[DFT (r2SCAN)] GaCu2Ba (space group #166): compression modulus = 56 GPa
[r²SCAN+rVV10] wurtzite lithium iodide: compression modulus = 17 GPa [observed: LiI (rocksalt, Fm-3m): bulk modulus 17.1 GPa (293 K)]
[DFT (r2SCAN)] Sc4CoRh2 (space group R-3m): compression modulus = 102 GPa
[DFT (r2SCAN)] Ba2Zn2(PO4)2(TeO3) (space group P21/c): compression modulus = 54 GPa
[DFT (r2SCAN)] lithium hexafluorozirconate (space group #15): compression modulus = 76 GPa
[DFT (r2SCAN)] AlZnRh2Y2 (space group #72): compression modulus = 101 GPa
[r²SCAN+U] CrMnLa2O6 (space group #2): compression modulus = 168 GPa
[DFT (r2SCAN)] GaPdLa (space group #62): compression modulus = 84 GPa
[DFT (r2SCAN)] PtRh2V (space group #123): compression modulus = 266 GPa
[DFT (r2SCAN)] alpha-NaTiO5P: compression modulus = 97 GPa
[DFT (r2SCAN)] BaMgAlGe2 (space group I-4m2): compression modulus = 47 GPa
[DFT (r2SCAN)] silver copper sulfide (space group #62): compression modulus = 48 GPa
[DFT (r2SCAN)] MgScY (space group #63): compression modulus = 47 GPa
[DFT (r2SCAN)] Y2Pd3CuGa4 (space group P-4m2): compression modulus = 110 GPa
[DFT (r2SCAN)] Al7Ga4Sr3 (space group #12): compression modulus = 57 GPa
[DFT (r2SCAN)] Zn2PtCaSi (space group #44): compression modulus = 93 GPa